We ran LDA on the ZnCdLaDy (110) surface (F-43m, cubic) (5.2 Å film) and found that its magnetization M is 1.2 μB/atom.